{"formula": "CsErO2", "sg": "No. 194", "case": "wavelength: 193, thickness: 1000, diameter: 30, bias: 2, gap: HSE06, bands: semilocal", "xc": "a photodiode's simulation (drift-diffusion, with HSE06's gap and AMSET on r²SCAN's bands)", "photodetector bandwidth [GHz]": 9.81, "QE (λ = 193 nm) [%]": 100, "η × f_3dB [GHz]": 9.81, "J_sat [A/cm²]": 1544.4}
{"formula": "MgFeGe2O6", "sg": "No. 15", "xc": "r²SCAN+U", "formation enthalpy [eV/atom]": -2.1}
{"formula": "Ba3Y4O9", "sg": "R3", "xc": "r2SCAN", "bulk modulus B [GPa]": 112}
{"formula": "PuPd8", "sg": "No. 139", "xc": "r2SCAN", "bulk modulus B [GPa]": 165}
{"formula": "Hf4AlP(221) surface", "sg": "No. 124", "xc": "r2SCAN", "E_surf [J m-2]": 2.2}
{"formula": "Tl2Cu3(SeO3)6", "sg": "No. 2", "xc": "r²SCAN+U", "computed Kane energy at the minimum direct band gap [eV]": 0.31, "computed absorption onset offset E_onset − Eg [eV]": 0.10, "optical birefringence at 589 nm": 0.407, "refractive index at 589 nm": 2.36}
{"formula": "MgHf3N4", "sg": "No. 221", "case": "temperature: 300", "xc": "PET-MAD, anharmonic (SCPH), on a structure that the potential relaxed and DFT didn't", "minimum static SCPH frequency in the supercell at 300 K with a machine-learning interatomic potential [cm⁻¹]": 87, "SCPH static frequency of the lowest cell-doubling phonon at 300 K with an MLIP [cm⁻¹]": 101, "SCPH anharmonicity parameter σ at T = 300 K with quantum nuclear motion, using a machine-learning interatomic potential": 0.16, "vibrational free energy F_vib at T = 300 K (SCPH, ML potential) [meV atom⁻¹]": 36.5, "SCPH stabilisation temperature with a machine-learned force field [K]": 0.0, "anharmonicity measure σ^A at 300 K without zero-point motion (SCPH, machine-learned potential)": 0.15}
{"formula": "Rb2GeTeO6", "sg": "No. 146", "xc": "HSE06", "computed Eg [eV]": 4.6}
{"formula": "Cd4SeS3", "sg": "No. 31", "xc": "HSE06", "computed direct gap Eg^dir [eV]": 2.01}
{"formula": "In3Se2S2", "sg": "C2/m", "case": "(100) surface", "xc": "r2SCAN", "E_surf [J m-2]": 0.2}
{"formula": "TiIrGe", "sg": "Pnma", "xc": "r2SCAN", "V/N [Å^3/atom]": 15}
{"formula": "Ca2AlPN4", "sg": "No. 11", "xc": "HSE06", "computed Eg [eV]": 3.0}
{"formula": "CsNb4O6", "sg": "P4/mmm", "xc": "r2SCAN", "formation enthalpy [eV/atom]": -2.4}
{"formula": "TaVSi4", "sg": "No. 3", "xc": "r2SCAN", "total magnetic moment per atom [μB/atom]": 0.0}
{"formula": "InGa2As3", "sg": "No. 9", "xc": "r²SCAN+rVV10", "ρ_calc [g/cm3]": 5.47, "energy relative to competing phases [meV atom⁻¹]": 11, "cohesive energy [eV/atom]": 3.38}
{"formula": "Ag4HgGe2S7", "sg": "Cc", "case": "(001) surface", "xc": "r2SCAN", "E_surf [J m-2]": 0.3}
{"formula": "Y2ZrN3", "sg": "No. 164", "xc": "r²SCAN with the coupling to phonons", "r2SCAN electronic specific heat coefficient γ, including any spin-orbit correction [mJ/(mol K²)]": 3.63}
{"formula": "YInSe2", "sg": "No. 166", "xc": "r²SCAN with independent particles and HSE06's gap, where absorption reaches 1 per μm", "remark": "by direct transitions alone, 1.02 eV above the indirect gap", "optical absorption edge taken at α = 1 μm⁻¹ [eV]": 2.27}
{"formula": "LaIrGeSi2", "sg": "No. 107", "xc": "r2SCAN", "G-modulus [GPa]": 66, "tensile modulus [GPa]": 169}
{"formula": "Zn2HfO4", "sg": "No. 91", "xc": "r²SCAN0", "remark": "without LO-TO splitting", "highest phonon wavenumber at q = 0 (without LO–TO splitting) [cm⁻¹]": 713}
{"formula": "CuZn3InS5", "sg": "No. 1", "xc": "HSE06", "a-axis lattice thermal conductivity at 300 K (BTE, HSE06) [W/m·K]": 12.54, "κ_lat along the b axis at 300 K from the phonon Boltzmann equation in HSE06 [W/m·K]": 11.20, "c-axis κl at T = 300 K obtained by solving the BTE at the HSE06 level [W/m·K]": 10.88, "mean free path above which phonons carry half of the heat at 300 K (Boltzmann transport, HSE06) [nm]": 276.4, "mean phonon thermal conductivity κph at 300 K for isotopically pure material (Boltzmann transport, HSE06) [W/m·K]": 11.62, "4ph share of the total scattering rate of heat-carrying phonons at 300 K (HSE06 phonon BTE) [%]": 15.1}
{"formula": "Cu3Al3SiSe8", "sg": "No. 81", "xc": "HSE06", "computed Eg [eV]": 2.6}
{"formula": "CuCdMn2O6", "sg": "No. 12", "xc": "r²SCAN+U", "bulk modulus B [GPa]": 112}
{"formula": "Cd2ZnTe3", "sg": "No. 44", "xc": "HSE06", "computed direct gap Eg^dir [eV]": 1.64, "computed energy gap including spin-orbit interaction [eV]": 1.35, "ρ_calc [g/cm3]": 5.63, "energy relative to competing phases [meV atom⁻¹]": 7}